- Mo₂NiCo (P3m1): PBEsol volume 13.0 Å³/atom
- InAl2BN4 (Pm): PBEsol volume 10.4 Å³/atom
- MgZn₄S₄Se (R3m), ε_biax = +1.2% in the (0001) plane: PET-MAD-S 1.6 (machine-learned potential) volume 21.1 Å³/atom
- Pb₅Se₃Te₂ (C2/m): PBEsol (remark: doubtful: it relaxed to a cell whose proportions differ from the given one's by over 8%) volume 30.3 Å³/atom
- BaCaTi₂O₆ (Amm2): rigid-ion Morse (force field) (remark: doubtful) volume 12.1 Å³/atom
- SnGe₂SiO₈ (C2/m), ε_biax = +3% in the (001) plane: rigid-ion Morse (force field) volume 10.1 Å³/atom
- Pb₂HfZrO₆ (I4mm), ε_biax = +2% in the (110) plane: PBEsol volume 14.6 Å³/atom
- HfZr2S6 (I4/mmm): MACE-MPA-0 (machine-learned potential) volume 20.4 Å³/atom